First-principles data

With PBEsol at r2SCAN's lattice, we obtain for Si on the Ga site (Si_Ga) in GaAs (charge +1, Td symmetry) an average Si–As bond length (4 bonds of the defect Si, 64-site supercell, single k-point) of 2.402 Å.